Computed values

* rhombohedral Sb2S3 (R-3m, No. 166), +1.2% isotropic strain within the (0001) plane: LDA (remark: doubtful: the gap is so narrow that the bands may be crossed or inverted) theoretical bandgap 0.07 eV [expt.: unstrained Sb2S3 (Pnma): band gap 1.7 eV (0 K)]
* tetragonal LaYAl2O6 (I-42m, No. 121): revTPSS V/N 10.5 A^3/atom